DFT results

Q: What does HSE06, corrected for spin-orbit coupling give for rhombohedral SnP2S6 (space group R3)?
A: The calculated smallest valence-to-conduction band separation at the same k-point is 2.51 eV.

Task: estimate the PBE0 result for frohbergite (FeTe2).
Answer: calculated smallest valence-to-conduction band separation at the same k-point 2.36 eV